Calculations on Cu2ZnSiS4 (copper zinc silicon sulfide) [#31] with DFT-r2SCAN yield a net magnetization of 0.00 Bohr magnetons per atom. Calculations on a (10-10)-oriented surface of LiCl (lithium chloride) [#186] with band alignment in G0W0 (on r²SCAN's bands) yield an IP (G0W0) of 10.17 eV and a G0W0 electron affinity of the most stable surface of 0.75 eV.